DFT (r2SCAN) gives the recoil ejection of Si from the surface of α-cristobalite SiO2(101) with 4.9 F per nm², then modified (O replaced by 2 F: 0.6 per nm²) (kick along the outward normal to the Si atom and not to its ligands, which has 2 Si-O and 2 Si-F bonds to the surface or its ligands and lies 1.00 Å below the highest atom, 1.63 nm² cell at 0 K) a mean length of its Si-O bonds to the surface or its ligands (before the kick) of 1.6 Å, a mean length of its Si-F bonds to the surface or its ligands (before the kick) of 1.58 Å, a Bader charge of the kicked Si (before the kick) of 3.26 e, a mean Bader charge of the F bonded to it (before the kick) of -0.82 e and a mean Bader charge of the O bonded to it (before the kick) of -1.62 e.